Within DFT (PBEsol), the hafnium niobium vanadium nitride Hf<sub>2</sub>NbVN<sub>4</sub> (C2/m, No. 12) (uniaxially strained by +1.6% along [010]) is found to have a maximum distance from N to its first-shell neighbors of 2.241 Å and an average strain perpendicular to the loading direction of -0.447 %.

Within DFT (PBEsol), perovskite SrMoO<sub>3</sub> (Pm-3m, No. 221) is found to have a density of states within about 0.2 eV of the Fermi energy of 0.349 states/eV per atom, an arithmetic mean of the Voigt and Reuss shear moduli of 84.05 GPa, a Young's modulus E in the Hill approximation of 221.4 GPa, a C<sub>11</sub> of 367.0 GPa, a C<sub>12</sub> of 119.5 GPa and a C<sub>44</sub> of 64.58 GPa. In the lab, it shows a shear modulus of 70 GPa (cubic perovskite).

Within DFT (PBE), Zn4S2SeTe (P3m1) (P3m1 order with 10% unlike pairs) (remark: doubtful: it includes the strain energy of another functional's geometry) is found to have an enthalpy of formation of -0.64 eV atom⁻¹.

PbGeO3 (Pm-3m) (+2% uniaxial strain along [001], other dimensions held) was studied in PBEsol+D3, where its calculated electronic band gap equals 0.00 eV. In experiments on PbGeO3 (phase not stated), the optical gap is 3.94 eV (powder, nanostructure, flower-like microstructures of nanorods 100-300 nm wide, optical absorption edge).

Rb4WS4 (P-43m) was studied in MS2, where its density of states within about 0.2 eV of the Fermi energy equals 1.026 states/eV per atom.

Cu<sub>3</sub>PS<sub>2</sub>Se<sub>2</sub> (C2, No. 5) was studied in DFT (PBEsol), where its volume equals 18.3 Å³ per atom.

Within DFT (PBE), the cesium rubidium iron arsenide CsRbFe<sub>4</sub>As<sub>4</sub> (C2/m, No. 12) (ferromagnetic) is found to have a net spin moment of 0.30 μ_B/atom.

SnZnS2 (R3m) (+2.4% biaxial strain in the (0001) plane, other dimensions held) was studied in HSE06@PBE, where its calculated electronic band gap equals 1.35 eV.

the magnesium zinc oxide Mg<sub>2</sub>Zn<sub>3</sub>O<sub>5</sub> (R3m, No. 160) (at p = 8 GPa) was studied in mBJ, where its calculated electronic band gap equals 3.16 eV. When Zn0.6Mg0.4O (alloy, wurtzite, P63mc) is measured, the optical gap is 4.35 eV (film, 298 K, approximate, excitonic absorption edge, barrier layers, optical transmittance).

Mg<sub>4</sub>H<sub>2</sub>O<sub>5</sub> (P-3m1, No. 164) (uniaxially strained by +1% along [1-100]) was studied in PBE+D3(BJ), where its volume equals 8.7 Å³ per atom.

Nb (Im-3m) was studied in CHGNet 0.3.0 (machine-learned potential), where its arithmetic mean of the Voigt and Reuss shear moduli equals 9.67 GPa, its Young's modulus E in the Hill approximation equals 28.33 GPa, its C<sub>11</sub> equals 163.4 GPa, its C<sub>12</sub> equals 115.9 GPa, its C<sub>44</sub> equals 4.76 GPa and its ν<sub>H</sub> equals 0.464. Experimentally, it has a shear modulus of 37.5 GPa (bcc), a Young's modulus of 104 GPa (bcc), a C11 of 236 GPa (bcc, single crystal), a C12 of 134 GPa (single crystal, 298 K, adiabatic), a C44 of 28.7 GPa (single crystal, 300 K) and a Poisson's ratio of 0.38 (annealed).

the tungsten molybdenum oxide W<sub>3</sub>MoO<sub>12</sub> (Pmm2, No. 25) was studied in PBE0@PBE, where its calculated electronic band gap equals 2.61 eV.

the magnesium cadmium zinc sulfide MgCd<sub>2</sub>ZnS<sub>4</sub> (P3m1, No. 156) (uniaxially strained by +1.6% along [11-20]) was studied in DFT (PBEsol), where its volume equals 22.9 Å³ per atom.

Within PET-OMat-S (machine-learned potential), Ni<sub>2</sub>GeSi (Pmn2<sub>1</sub>, No. 31) is found to have an enthalpy of formation of -0.38 eV atom⁻¹.

Mg10CdPb (P-62m) was studied in DFT (PBEsol), where its enthalpy of formation equals -0.04 eV atom⁻¹.

the gallium aluminum arsenide Ga<sub>3</sub>AlAs<sub>4</sub> (I-42m, No. 121) (+1.5% biaxial strain parallel to (100)) was studied in optB86b-vdW, where its calculated smallest direct gap equals 0.556 eV. Experimentally, Ga0.75Al0.25As (alloy, F-43m) has a band gap of 1.81 eV (film, 300 K, direct, reflectivity).

intermetallic Co<sub>2</sub>Pd (P4/mmm, No. 123) (lattice fixed to that of Co<sub>2</sub>Cu) was studied in WC, where its net spin moment equals 1.30 μ_B/atom.

An ultrathin sheet of In<sub>2</sub>SbBr (lattice fixed to that of In<sub>2</sub>SbCl) was studied in hybrid DFT (HSE06), where its calculated electronic band gap equals 1.67 eV.

Ge2SbBiTe5 (P3m1) was studied in r2SCAN+rVV10, where its enthalpy of formation equals -0.12 eV atom⁻¹.

MgGeO<sub>3</sub> ilmenite (at p = 2.5 GPa) was studied in DFT (r2SCAN), where its lattice constant a equals 4.927 Å, its c-axis lattice parameter equals 13.65 Å, its mass density equals 5.032 g/cm³, its mean nearest-neighbour distance equals 1.890 Å and its mean Ge-site bond distance (CN = 6) equals 1.904 Å. In the lab, MgGeO3 (ilmenite type, R-3) shows a = 4.933, c = 13.734 Å (high-pressure phase). In the lab, MgGeO3 (ilmenite, R-3) at ambient pressure shows a density of 4.97 g/cm³.

An ultrathin sheet of W<sub>2</sub>SSe<sub>3</sub> was studied in HSE06@PBE (remark: doubtful), where its electron affinity χ equals 3.18 eV.

the vanadium titanium carbide VTiC<sub>2</sub> (P-6m2, No. 187) was studied in MS2, where its enthalpy of formation equals -0.52 eV atom⁻¹.

TiSn<sub>3</sub>S<sub>4</sub>Se<sub>4</sub> (Cm, No. 8) (uniaxially strained by +1.5% along [100]) was studied in PET-OMAD-S (machine-learned potential), where its strain energy equals 1.008 meV atom⁻¹ and its uniaxial normal stress (compression negative) equals 0.913 GPa.

Al<sub>4</sub>SbAs<sub>3</sub> (P-43m, No. 215) (uniaxially strained by -3% along [001]) was studied in hybrid DFT (HSE06), where its calculated electronic band gap equals 1.27 eV.